Calculated properties

PBEsol predicts that a (10-10) slab of Mo2Zn (film thickness ~12 Å, {211}-oriented with respect to the parent cubic axes, Nb in place of the outermost Mo) has a near-Fermi-level density of states (DOS, window half-width ≈ 0.2 eV) of 0.719 states/eV per atom, a spin polarization ratio near the Fermi energy of 1.35 % and a largest atomic spin magnetic moment of 0.038 μB.

r2SCAN predicts that Co3Sn4 (R-3m) has a near-Fermi-level density of states (DOS, window half-width ≈ 0.2 eV) of 0.764 states/eV per atom.